With HSE06, we obtain for griceite (LiF) a theoretical E$_g$ of 11.67 eV. Experimentally, LiF (Fm-3m) has a band gap of 13.7 eV (single crystal, direct).
With r2SCAN+rVV10, we obtain for CaAs$_2$O$_6$ (P-31m) a theoretical minimum direct energy gap of 4.84 eV.